* single-atom F adsorbate on free-standing puckered GeSe monolayer: rev-vdW-DF2 (remark: a carrier spreads over the cell; its spin or shape changed in this method; not checked against measurements) binding energy of the free neutral atom to the sheet (positive if bound) 3.90 eV